First-principles data

Calculations on U₂BeN in Cmcm, orthorhombic with DFT (r2SCAN) yield a density of 12.73 g/cm³, an energy above competing phases of 291 meV/atom, a cohesive energy of 5.38 eV/atom and a states at Fermi level of 0.94 per eV per atom.